Relaxed structures from a DFT study of an O vacancy near the interface of Hf0.5Zr0.5O2/SiO2 on Si(001)

They can include metastable forms and reference structures, such as a clean host or a free molecule. Learned potentials proposed many of the starting structures, and made any amorphous part.

A periodic cell (H4Hf17O129Si122Zr16, charge +1, net moment 1 μB), relaxed in r2SCAN:
288
Lattice="10.8885 0 0 0 10.8885 0 1.0861 -0.355 38.0228" pbc="T T T"
O 2.879 2.738 0.232
O 8.321 8.12 0.223
Si 4.032 3.888 0.276
Si 9.469 9.27 0.25
Si 1.609 1.741 0.411
Si 2.01 7.056 0.363
Si 4.115 9.393 0.401
Si 7.52 1.811 0.544
Si 7.211 6.966 0.492
Si 9.197 3.591 0.581
Si 0.252 8.156 1.548
Si 2.841 0.054 1.613
Si 5.692 2.805 1.643
Si 8.489 0.032 1.707
Si 3.032 5.483 1.732
Si 5.641 8.201 1.74
Si 0.101 2.767 1.846
Si 8.329 5.386 1.8
Si 4.285 1.394 2.959
Si 9.797 6.802 2.994
Si 1.54 9.54 2.996
Si 7.042 9.582 3.035
Si 1.565 4.162 3.059
Si 4.35 6.82 3.129
Si 9.785 1.303 3.189
Si 6.94 4.114 3.157
Si 5.639 0.042 4.381
Si 2.938 2.747 4.376
Si 0.222 5.494 4.445
Si 2.92 8.203 4.397
Si 8.412 8.176 4.371
Si 0.263 -0.042 4.495
Si 8.357 2.715 4.45
Si 5.653 5.477 4.537
Si 1.613 1.382 5.786
Si 6.988 1.37 5.785
Si 4.259 4.09 5.801
Si 9.741 4.101 5.779
Si 7.065 6.847 5.804
Si 1.576 6.851 5.784
Si 9.743 9.507 5.795
Si 4.295 9.559 5.763
Si 8.37 0.004 7.125
Si 0.223 2.737 7.143
Si 5.643 2.739 7.149
Si 2.919 5.479 7.146
Si 5.669 8.203 7.146
Si 2.958 0.029 7.169
Si 8.399 5.46 7.174
Si 0.212 8.167 7.173
Si 4.319 1.39 8.532
Si 9.723 1.37 8.483
Si 1.569 4.124 8.502
Si 7.006 4.092 8.505
Si 4.303 6.819 8.498
Si 9.749 6.818 8.545
Si 1.577 9.538 8.504
Si 7.034 9.555 8.514
Si 11.063 -0.012 9.846
Si 5.699 0.035 9.886
Si 8.354 2.716 9.87
Si 2.96 2.793 9.857
Si 5.655 5.456 9.879
Si 11.104 5.452 9.902
Si 2.957 8.19 9.871
Si 8.373 8.185 9.897
Si 1.567 1.387 11.09
Si 9.69 4.094 11.211
Si 1.591 6.831 11.231
Si 6.995 6.824 11.241
Si 4.36 9.543 11.21
Si 7.032 1.368 11.303
Si 4.324 4.114 11.29
Si 9.711 9.546 11.283
Si 2.972 0.093 12.429
Si 11.067 2.664 12.461
Si 2.97 5.525 12.627
Si 8.344 5.466 12.606
Si 11.115 8.181 12.602
Si 8.334 -0.03 12.72
Si 5.684 2.739 12.684
Si 5.686 8.192 12.655
Si 1.535 4.054 13.731
Si 1.673 9.612 13.768
Si 4.286 1.32 13.954
Si 9.789 1.331 13.95
Si 9.739 6.823 13.954
Si 7.016 4.128 14.059
Si 4.255 6.933 14.066
Si 7.005 9.492 14.177
Si 2.63 2.531 15.095
Si 10.948 5.194 15.105
Si 0.563 0.19 15.198
Si 8.734 2.972 15.23
Si 5.847 5.779 15.347
Si 3.281 8.784 15.256
Si 5.102 10.414 15.273
Si 8.248 7.857 15.489
O 1.571 1.401 15.621
O 9.855 4.09 15.694
O 7.065 6.775 15.778
H 0.857 5.826 16.177
O 3.062 3.343 16.427
O 8.185 2.195 16.552
O 11.209 10.253 16.591
H 5.385 -0.039 16.67
O 5.091 5.444 16.744
O 2.492 8.656 16.712
O 8.92 8.123 16.963
Si 1.292 9.37 17.576
O 6.482 3.599 17.872
Si 7.852 2.75 18.045
Si 2.587 3.396 17.981
O 10.027 5.932 17.977
O 1.063 3.995 18.072
Si 5.308 4.677 18.15
Si 9.786 7.519 18.216
O 11.229 8.253 18.248
O 9.224 3.5 18.522
O 2.667 1.91 18.582
O 3.824 4.224 18.655
Si 10.503 4.523 18.655
O 1.982 10.273 18.718
O 7.41 1.56 19.013
O 5.937 5.604 19.313
Si 2.071 0.776 19.557
O 8.994 7.756 19.632
O 11.454 1.277 19.915
O 6.638 10.117 20.001
O 10.749 4.796 20.216
Si 7.514 0.582 20.288
O 9.113 0.288 20.43
Si 6.385 5.241 20.833
O 2.944 0.609 20.898
Si 10.373 1.05 21.072
O 7.839 4.598 21.083
Si 9.209 8.038 21.226
Hf 5.995 8.846 21.348
O 5.302 4.191 21.467
O 6.373 6.718 21.521
O 10.409 8.988 21.529
O 7.082 1.239 21.687
O 3.274 5.78 21.701
Zr 9.739 4.505 21.839
O 10.027 2.443 21.898
O 4.142 8.265 21.925
O 7.876 8.636 22.05
O 9.349 6.644 22.097
O 2.872 3.163 22.194
Si 3.908 4.387 22.232
O 1.549 7.692 22.191
O 11.001 0.302 22.369
Si 3.023 7.202 22.414
O 5.388 10.32 22.613
Hf 3.165 1.066 22.814
Zr 0.683 9.245 23.14
O 11.319 4.824 23.171
O 2.57 9.995 23.309
Zr 7.601 6.682 23.369
Hf 6.587 0.881 23.582
O 4.906 1.978 23.62
O 1.597 1.835 23.758
O 6.474 5.051 23.844
O 3.852 4.617 23.89
Hf 10.437 1.567 23.979
O 8.417 1.998 24.031
O 8.873 4.901 23.957
O 3.347 7.219 24.088
O 5.882 7.65 24.082
Hf 1.86 3.845 24.208
Zr 4.43 9.227 24.169
O 11.486 7.851 24.72
Zr 10.444 6.04 24.788
O 8.744 7.488 24.839
O 10.629 10.653 24.79
O 6.256 10.172 24.925
Hf 5.043 5.956 25.018
O 3.718 0.347 25.109
Zr 7.524 3.643 25.056
O 10.995 3.103 25.292
O 1.407 5.49 25.51
O 6.589 1.7 25.587
Zr 4.548 2.235 25.793
O 2.703 3.033 25.95
O 5.598 4.055 25.956
Hf 2.157 7.333 26.067
O 3.714 8.78 26.09
O 6.717 6.294 26.351
O 3.781 6.057 26.564
O 8.632 9.76 26.588
O 9.793 6.007 26.666
Zr 6.827 -0.243 26.812
Hf 8.309 7.599 26.843
Hf 10.533 10.458 26.837
O 1.462 0.803 26.915
O 1.268 9.134 26.934
O 8.003 3.762 26.963
Zr 3.025 10.486 26.972
O 9.934 1.488 27.102
Hf 0.919 2.74 27.194
O 4.723 0.883 27.403
O 6.526 8.796 27.626
Zr 6.496 4.937 27.928
O 1.893 6.881 28.109
O 9.956 7.926 28.121
O 7.291 1.144 28.243
O 10.39 3.934 28.269
O 4.9 3.642 28.448
O 2.232 3.77 28.39
Hf 8.88 2.518 28.455
Zr 3.351 5.476 28.552
O 8.017 6.186 28.605
Hf 9.948 5.869 28.831
O 5.209 6.401 28.92
O 10.6 10.344 28.93
O 2.767 9.716 28.964
Zr 11.704 8.522 29.06
Zr 5.609 1.892 29.252
O 0.89 1.867 29.424
O 7.287 3.48 29.465
Hf 5.782 8.324 29.46
O 5.42 10.462 29.71
O 3.728 1.5 29.948
O 11.072 6.924 30.212
Hf 2.336 2.945 30.268
O 9.238 1.888 30.354
O 2.94 5.074 30.459
O 7.381 8.184 30.466
Hf 3.629 10.363 30.593
Zr 10.867 0.491 30.669
O 9.52 4.693 30.815
O 4.423 8.471 30.981
O 11.757 9.362 30.984
O 5.817 2.565 31.312
Zr 7.902 3.258 31.481
O 1.957 0.856 31.677
O 1.024 3.7 31.693
Si 10.556 4.513 32.031
Si 7.7 8.415 32.031
O 3.432 3.315 32.172
O 7.072 4.953 32.192
Hf 11.149 7.86 32.223
O 2.385 7.205 32.336
O 9.16 7.857 32.313
O 9.859 0.137 32.397
O 7.45 9.968 32.379
Zr 2.495 5.169 32.539
Si 4.8 2.583 32.577
O 7.751 1.722 32.728
O 11.212 5.81 32.728
O 3.179 9.822 32.789
O 4.312 1.057 32.89
O 6.494 7.615 32.869
Si 8.373 0.264 33.014
Si 2.774 0.478 33.05
O 4.726 5.95 33.045
Hf 4.049 7.952 33.028
O 9.762 3.589 33.145
Si 6.37 5.964 33.2
O 5.3 3.29 33.96
O 11.203 8.718 34.019
O 2.067 0.891 34.404
O 2.455 5.178 34.524
O 8.205 0.074 34.636
O 7.176 5.852 34.618
Si 10.009 3.44 34.8
O 3.411 7.618 34.903
O 11.547 2.921 35.146
O 8.819 2.502 35.344
O 9.636 4.91 35.365
O 9.262 7.468 35.351
Si 10.763 8.132 35.441
Si 2.114 2.107 35.498
Si 4.97 2.739 35.477
Si 2.447 6.454 35.521
Si 7.791 1.27 35.638
O 6.179 1.609 35.641
Si 8.49 6.057 35.557
O 11.826 6.972 35.822
O 5.312 3.821 36.68
O 10.82 9.222 36.686
O 1.976 1.355 36.951
O 2.871 5.894 36.998
O 8.144 0.799 37.143
O 7.88 5.985 37.071
H 5.85 9.611 37.217
H 10.787 3.674 37.288
O 4.115 7.903 37.963

A periodic cell (H4Hf17O129Si122Zr16), relaxed in r2SCAN:
288
Lattice="10.8885 0 0 0 10.8885 0 1.0861 -0.355 38.0228" pbc="T T T"
O 3.022 2.596 -0.002
Si 4.185 3.719 0.22
O 8.497 8.082 0.189
Si 9.632 9.246 0.298
Si 1.919 1.471 0.434
Si 2.154 7.016 0.358
Si 9.422 3.525 0.509
Si 7.334 6.987 0.512
Si 4.312 9.297 0.455
Si 7.781 1.728 0.588
Si 5.861 2.685 1.589
Si 3.191 5.369 1.642
Si 0.426 8.12 1.559
Si 0.338 2.636 1.73
Si 8.493 5.324 1.704
Si 3.106 10.83 1.738
Si 5.815 8.148 1.826
Si 8.676 10.849 1.792
Si 4.514 1.322 3.022
Si 1.735 4.062 3.005
Si 9.943 6.734 2.965
Si 1.711 9.463 3.047
Si 7.113 4.04 3.089
Si 4.487 6.705 3.109
Si 7.211 9.527 3.108
Si 10.008 1.264 3.188
Si 5.824 -0.023 4.446
Si 3.107 2.682 4.362
Si 8.53 2.659 4.411
Si 0.381 5.405 4.39
Si 3.078 8.094 4.4
Si 8.582 8.095 4.38
Si 5.82 5.384 4.498
Si 0.439 10.792 4.513
Si 1.786 1.325 5.796
Si 7.176 1.327 5.8
Si 4.42 4.024 5.794
Si 9.896 4.04 5.762
Si 1.715 6.76 5.774
Si 7.211 6.767 5.793
Si 9.902 9.445 5.799
Si 4.443 9.474 5.773
Si 8.53 -0.059 7.128
Si 0.37 2.675 7.129
Si 5.796 2.677 7.142
Si 3.066 5.406 7.133
Si 5.817 8.123 7.141
Si 3.109 -0.044 7.169
Si 8.545 5.39 7.158
Si 0.361 8.092 7.16
Si 4.464 1.327 8.528
Si 9.873 1.311 8.488
Si 7.144 4.035 8.505
Si 1.708 4.061 8.497
Si 4.435 6.755 8.498
Si 9.883 6.757 8.538
Si 1.713 9.472 8.502
Si 7.173 9.494 8.507
Si 0.311 -0.078 9.843
Si 3.091 2.726 9.846
Si 5.832 -0.029 9.875
Si 8.484 2.654 9.859
Si 0.344 5.389 9.887
Si 5.784 5.392 9.872
Si 3.086 8.127 9.865
Si 8.504 8.124 9.886
Si 1.692 1.331 11.093
Si 9.807 4.04 11.204
Si 1.708 6.771 11.226
Si 7.113 6.771 11.235
Si 4.477 9.496 11.206
Si 7.154 1.311 11.297
Si 4.444 4.055 11.286
Si 9.834 9.487 11.281
Si 3.091 0.039 12.428
Si 11.173 2.607 12.445
Si 8.456 5.415 12.591
Si 3.08 5.465 12.617
Si 5.79 8.139 12.636
Si 11.228 8.118 12.595
Si 8.446 -0.088 12.708
Si 5.797 2.678 12.676
Si 1.631 4 13.724
Si 1.774 9.563 13.763
Si 9.881 1.29 13.947
Si 4.391 1.276 13.966
Si 7.114 4.087 14.049
Si 9.837 6.773 13.957
Si 4.349 6.892 14.055
Si 7.097 9.441 14.162
Si 2.713 2.477 15.087
Si 11.039 5.138 15.099
Si 0.649 0.139 15.171
Si 8.819 2.932 15.219
Si 5.931 5.737 15.322
Si 3.369 8.74 15.26
Si 5.198 10.358 15.271
Si 8.322 7.812 15.467
O 1.671 1.333 15.621
O 9.95 4.035 15.709
O 7.152 6.719 15.789
H 0.945 5.761 16.181
O 3.086 3.307 16.433
O 8.24 2.173 16.548
O 11.27 10.205 16.568
H 5.493 -0.108 16.67
O 5.137 5.412 16.713
O 2.57 8.63 16.727
O 8.976 8.112 16.95
Si 1.346 9.334 17.561
O 6.511 3.583 17.866
Si 7.878 2.73 18.026
Si 2.605 3.373 17.977
O 10.052 5.915 17.977
O 1.085 3.98 18.106
Si 5.327 4.654 18.12
Si 9.826 7.507 18.203
O 11.279 8.222 18.248
O 9.236 3.484 18.54
O 2.667 1.896 18.602
O 3.847 4.203 18.642
Si 10.516 4.508 18.657
O 1.994 10.252 18.726
O 7.42 1.543 18.996
O 5.925 5.585 19.302
Si 2.046 0.76 19.553
O 9.02 7.75 19.619
O 11.415 1.255 19.888
O 6.589 10.126 19.998
O 10.72 4.793 20.229
Si 7.478 0.584 20.283
O 9.072 0.277 20.463
Si 6.309 5.238 20.836
O 2.889 0.61 20.917
Si 10.345 1.051 21.06
O 7.763 4.61 21.128
Si 9.16 8.037 21.216
Hf 5.921 8.857 21.334
O 5.216 4.2 21.474
O 6.273 6.719 21.519
O 10.325 9.017 21.568
O 7.024 1.254 21.672
O 3.197 5.796 21.718
Zr 9.68 4.515 21.829
O 9.977 2.445 21.884
O 4.067 8.284 21.937
O 7.803 8.617 22.013
O 9.295 6.649 22.099
O 2.776 3.182 22.199
Si 3.822 4.397 22.241
O 1.475 7.711 22.2
O 11.003 0.334 22.361
Si 2.948 7.221 22.424
O 5.341 10.324 22.604
Hf 3.069 1.091 22.827
O 11.233 4.84 23.185
Zr 11.502 9.268 23.152
Zr 7.517 6.683 23.347
O 2.506 10.009 23.327
Hf 6.506 0.916 23.563
O 4.823 2 23.599
O 1.519 1.869 23.795
O 3.766 4.62 23.905
O 6.384 5.066 23.866
Hf 10.355 1.603 23.958
O 8.333 2.037 24.025
O 8.784 4.921 23.96
O 3.267 7.232 24.1
O 5.803 7.665 24.08
Hf 1.768 3.874 24.237
Zr 4.365 9.249 24.169
O 11.396 7.875 24.727
O 10.505 -0.206 24.765
Zr 10.345 6.072 24.788
O 8.635 7.513 24.826
O 6.168 10.213 24.919
Hf 4.95 5.983 25.031
O 3.636 0.394 25.106
Zr 7.441 3.674 25.075
O 10.887 3.121 25.3
O 1.303 5.519 25.53
O 6.498 1.738 25.581
Zr 4.447 2.275 25.78
O 2.605 3.069 25.981
O 5.504 4.086 25.978
Hf 2.075 7.361 26.076
O 3.617 8.821 26.086
O 6.593 6.346 26.369
O 3.69 6.075 26.588
O 8.517 9.787 26.589
O 9.653 6.028 26.65
Zr 6.733 -0.18 26.806
Hf 8.197 7.634 26.831
Hf 10.426 10.493 26.814
O 1.336 0.835 26.88
O 1.17 9.167 26.917
O 7.878 3.81 26.997
Zr 2.912 10.53 26.966
O 9.796 1.512 27.127
Hf 0.804 2.775 27.217
O 4.601 0.956 27.412
O 6.359 8.877 27.615
Zr 6.366 4.993 27.944
O 1.821 6.933 28.121
O 9.858 7.95 28.089
O 7.153 1.192 28.264
O 10.266 3.972 28.254
O 2.096 3.831 28.413
Hf 8.75 2.564 28.473
O 4.765 3.723 28.487
Zr 3.254 5.51 28.601
O 7.89 6.248 28.606
Hf 9.819 5.905 28.826
O 10.487 10.36 28.889
O 5.104 6.47 28.958
Zr 11.604 8.549 29.038
O 2.639 9.828 28.955
Zr 5.457 1.934 29.275
O 11.649 1.917 29.376
O 7.12 3.497 29.498
Hf 5.659 8.422 29.458
O 5.28 10.56 29.753
O 3.561 1.581 29.962
O 10.947 6.961 30.197
Hf 2.166 2.999 30.3
O 9.113 1.954 30.373
O 7.332 8.432 30.371
O 2.803 5.064 30.502
Zr 10.746 0.517 30.601
Hf 3.482 10.438 30.63
O 9.352 4.777 30.725
O 4.239 8.537 30.933
O 11.655 9.382 30.942
O 5.668 2.551 31.419
Zr 7.712 3.287 31.503
O 1.709 0.901 31.727
O 11.681 3.728 31.723
Si 10.342 4.612 31.981
Si 7.566 8.506 31.968
O 9.743 0.018 32.243
O 3.263 3.301 32.245
O 6.932 5.043 32.205
Hf 11.005 7.919 32.21
O 2.218 7.171 32.292
O 9 7.9 32.301
O 7.294 10.006 32.495
Si 4.579 2.466 32.639
Zr 2.299 5.149 32.598
O 6.261 7.687 32.607
O 4.068 0.915 32.698
O 11.015 5.869 32.718
O 7.731 1.711 32.773
O 2.884 9.763 32.756
Si 8.349 0.245 33.001
O 9.374 3.771 33.031
Hf 3.855 7.957 32.981
Si 2.523 0.417 33.077
O 4.581 5.972 33.092
Si 6.219 6.106 33.155
O 11.156 8.762 34.016
O 4.949 2.863 34.161
O 1.997 0.792 34.519
O 8.564 -0.001 34.603
O 7.222 3.814 34.568
Si 8.827 3.784 34.592
O 2.264 5.185 34.551
O 6.962 6.376 34.594
O 3.225 7.65 34.857
O 9.286 5.168 35.243
Si 6.067 2.978 35.321
O 9.225 2.445 35.373
O 9.159 7.75 35.401
Si 2.315 6.474 35.534
Si 10.725 8.218 35.465
Si 8.267 6.418 35.561
Si 8.288 1.13 35.7
O 6.709 1.546 35.708
O 11.679 6.961 35.827
Si 1.21 0.895 35.995
O 5.634 3.754 36.674
O 10.953 9.281 36.718
O 2.432 0.507 37.037
O 2.85 5.953 36.974
O 7.75 6.238 37.087
O 8.64 0.61 37.163
H 10.911 3.574 37.161
H 6.053 9.548 37.288
O 4.314 7.821 37.962

A periodic cell (H4Hf17O129Si122Zr16), relaxed in r2SCAN:
288
Lattice="10.8885 0 0 0 10.8885 0 1.0861 -0.355 38.0228" pbc="T T T"
Si 2.584 1.722 0.218
O 8.465 8.099 0.208
Si 4.091 3.587 0.281
Si 9.585 9.28 0.283
Si 2.164 7.04 0.353
Si 9.311 3.612 0.543
Si 7.295 7.013 0.519
Si 4.372 9.297 0.472
Si 7.755 1.757 0.612
O 1.016 2.023 0.568
Si 0.421 8.168 1.527
Si 5.851 2.711 1.637
Si 3.163 5.349 1.636
Si 3.226 0.014 1.7
Si 8.441 5.394 1.741
Si 8.663 -0.01 1.813
Si 0.202 2.784 1.787
Si 5.816 8.152 1.866
Si 1.711 4.1 3.04
Si 9.946 6.785 2.963
Si 1.72 9.554 2.973
Si 4.552 1.345 3.087
Si 7.099 4.078 3.122
Si 4.461 6.708 3.109
Si 7.209 9.553 3.133
Si 9.983 1.298 3.219
Si 3.098 2.705 4.38
Si 8.516 2.7 4.441
Si 0.363 5.454 4.411
Si 8.588 8.128 4.395
Si 3.061 8.152 4.362
Si 5.843 -0.004 4.496
Si 5.8 5.418 4.523
Si 0.449 10.828 4.503
Si 1.778 1.353 5.81
Si 7.181 1.361 5.836
Si 4.408 4.051 5.812
Si 9.888 4.078 5.781
Si 1.713 6.817 5.769
Si 7.206 6.799 5.803
Si 4.432 9.494 5.779
Si 9.915 9.48 5.802
Si 8.545 -0.028 7.142
Si 0.366 2.707 7.141
Si 3.058 5.45 7.134
Si 3.103 -0.018 7.178
Si 5.787 2.707 7.162
Si 8.535 5.423 7.174
Si 0.359 8.128 7.171
Si 5.811 8.151 7.15
Si 9.876 1.343 8.506
Si 4.458 1.353 8.54
Si 1.704 4.099 8.501
Si 7.138 4.065 8.52
Si 4.433 6.783 8.509
Si 9.88 6.789 8.546
Si 1.711 9.502 8.516
Si 7.173 9.525 8.51
Si 0.311 -0.048 9.858
Si 5.832 -0.002 9.882
Si 8.48 2.682 9.87
Si 3.087 2.759 9.851
Si 0.339 5.419 9.895
Si 5.778 5.421 9.885
Si 3.084 8.154 9.875
Si 8.499 8.154 9.893
Si 1.692 1.362 11.102
Si 9.805 4.067 11.212
Si 1.705 6.797 11.233
Si 7.111 6.8 11.243
Si 4.478 9.521 11.213
Si 7.151 1.337 11.306
Si 4.439 4.08 11.295
Si 9.83 9.515 11.289
Si 3.092 0.067 12.432
Si 11.17 2.634 12.453
Si 8.454 5.441 12.597
Si 3.075 5.489 12.624
Si 11.224 8.143 12.602
Si 5.788 8.164 12.645
Si 8.442 -0.063 12.717
Si 5.793 2.702 12.683
Si 1.628 4.024 13.733
Si 1.774 9.588 13.764
Si 4.39 1.298 13.973
Si 9.881 1.312 13.952
Si 9.836 6.796 13.964
Si 7.114 4.109 14.052
Si 4.349 6.912 14.06
Si 7.095 9.465 14.171
Si 2.71 2.495 15.091
Si 11.037 5.16 15.107
Si 0.647 0.159 15.175
Si 8.818 2.953 15.221
Si 5.929 5.755 15.327
Si 3.367 8.758 15.26
Si 5.194 10.379 15.279
Si 8.319 7.831 15.472
O 1.667 1.352 15.628
O 9.947 4.056 15.715
O 7.147 6.74 15.794
H 0.942 5.783 16.189
O 3.089 3.323 16.437
O 8.235 2.187 16.544
O 11.267 10.217 16.568
H 5.487 -0.087 16.679
O 5.14 5.419 16.717
O 2.563 8.635 16.721
O 8.974 8.126 16.955
Si 1.342 9.342 17.557
O 6.501 3.577 17.875
Si 7.874 2.732 18.026
Si 2.603 3.384 17.98
O 10.051 5.923 17.977
O 1.081 3.985 18.104
Si 5.324 4.658 18.123
Si 9.824 7.514 18.204
O 11.276 8.232 18.249
O 9.231 3.491 18.539
O 2.671 1.905 18.603
O 3.842 4.216 18.646
Si 10.512 4.513 18.655
O 1.999 10.259 18.717
O 7.428 1.535 18.99
O 5.929 5.587 19.302
Si 2.051 0.763 19.548
O 9.016 7.751 19.619
O 11.419 1.255 19.884
O 6.597 10.115 19.99
O 10.72 4.794 20.227
Si 7.484 0.574 20.276
O 9.079 0.268 20.458
Si 6.314 5.229 20.834
O 2.895 0.603 20.909
Si 10.351 1.043 21.056
O 7.767 4.596 21.123
Si 9.159 8.03 21.217
Hf 5.926 8.845 21.325
O 5.219 4.188 21.467
O 6.28 6.708 21.52
O 10.325 9.006 21.57
O 7.027 1.243 21.664
O 3.2 5.782 21.712
Zr 9.682 4.506 21.827
O 9.983 2.436 21.881
O 4.073 8.268 21.935
O 7.803 8.611 22.015
O 9.292 6.639 22.094
O 2.779 3.168 22.192
Si 3.825 4.382 22.234
O 1.479 7.698 22.193
O 11.012 0.323 22.353
Si 2.951 7.206 22.419
O 5.345 10.309 22.596
Hf 3.072 1.076 22.821
Zr 11.507 9.253 23.149
O 11.238 4.831 23.182
Zr 7.52 6.671 23.347
O 2.51 9.993 23.318
Hf 6.512 0.899 23.555
O 4.827 1.984 23.59
O 1.524 1.856 23.791
O 3.771 4.604 23.898
O 6.388 5.051 23.855
Hf 10.361 1.588 23.952
O 8.338 2.02 24.017
O 8.789 4.909 23.955
O 3.27 7.215 24.095
O 5.806 7.649 24.082
Hf 1.772 3.861 24.231
Zr 4.368 9.233 24.161
O 11.405 7.856 24.723
O 10.513 -0.224 24.755
Zr 10.351 6.055 24.789
O 8.648 7.5 24.821
O 6.172 10.196 24.91
Hf 4.954 5.964 25.025
O 3.639 0.376 25.094
Zr 7.446 3.657 25.064
O 10.892 3.109 25.293
O 1.31 5.501 25.531
O 6.503 1.719 25.571
Zr 4.45 2.257 25.766
O 2.61 3.052 25.975
O 5.511 4.066 25.965
Hf 2.083 7.342 26.075
O 3.624 8.804 26.081
O 6.608 6.319 26.354
O 9.657 6.007 26.65
O 3.7 6.055 26.587
O 8.524 9.775 26.579
Zr 6.736 -0.202 26.796
Hf 8.204 7.618 26.822
Hf 10.433 10.476 26.804
O 1.341 0.819 26.87
O 1.173 9.146 26.909
O 7.889 3.789 26.984
Zr 2.913 10.511 26.959
O 9.804 1.497 27.113
Hf 0.808 2.757 27.209
O 4.608 0.933 27.395
O 6.383 8.838 27.594
Zr 6.374 4.969 27.929
O 1.833 6.916 28.122
O 9.859 7.927 28.086
O 7.16 1.178 28.244
O 10.27 3.954 28.254
O 2.099 3.803 28.412
Hf 8.758 2.544 28.463
O 4.769 3.7 28.462
Zr 3.256 5.482 28.602
O 7.884 6.239 28.605
Hf 9.813 5.882 28.827
O 2.628 9.817 28.946
O 10.488 10.339 28.875
O 5.116 6.431 28.953
Zr 11.602 8.525 29.034
Zr 5.462 1.925 29.244
O 11.637 1.893 29.373
Hf 5.7 8.375 29.437
O 7.129 3.484 29.48
O 5.307 10.519 29.706
O 3.563 1.557 29.933
O 10.944 6.93 30.191
Hf 2.157 2.965 30.299
O 9.102 1.923 30.367
O 7.358 8.434 30.378
O 2.804 5.024 30.502
Zr 10.738 0.481 30.596
Hf 3.532 10.409 30.592
O 9.347 4.743 30.738
O 4.26 8.493 30.885
O 11.627 9.353 30.936
O 5.684 2.512 31.372
Zr 7.724 3.236 31.494
O 1.681 0.896 31.737
O 11.675 3.696 31.737
Si 10.332 4.579 32.001
Si 7.566 8.465 31.979
O 9.704 -0.035 32.211
O 3.275 3.257 32.241
O 6.919 4.955 32.248
Hf 10.998 7.885 32.209
O 2.217 7.126 32.263
O 8.995 7.846 32.31
O 4.094 0.855 32.587
Si 4.599 2.413 32.593
Zr 2.298 5.106 32.608
O 6.257 7.616 32.573
O 7.275 9.947 32.554
O 11.009 5.839 32.728
O 2.897 9.721 32.686
O 7.721 1.669 32.788
Hf 3.866 7.907 32.922
Si 8.34 0.2 33.016
Si 2.552 0.379 33.022
O 9.349 3.746 33.05
O 4.573 5.921 33.087
Si 6.212 6.05 33.162
O 11.141 8.754 34.001
O 4.994 2.759 34.113
O 2.184 0.718 34.529
O 8.611 -0.04 34.611
Si 8.817 3.746 34.624
O 2.243 5.216 34.554
O 6.957 6.343 34.593
O 7.21 3.774 34.697
O 3.25 7.659 34.81
Si 6.037 2.867 35.34
O 9.282 5.137 35.262
O 9.267 2.398 35.369
O 9.153 7.717 35.384
Si 2.323 6.515 35.523
Si 10.701 8.244 35.464
Si 8.262 6.39 35.564
Si 8.325 1.089 35.708
O 6.736 1.458 35.711
Si 2.608 -0.105 35.944
O 11.705 7.03 35.853
O 3.625 1 36.625
O 5.458 3.551 36.685
O 10.829 9.323 36.708
O 2.886 5.999 36.953
O 7.735 6.235 37.092
O 8.681 0.617 37.188
H 10.908 3.575 37.207
H 6.124 9.505 37.288
O 4.336 7.849 37.999
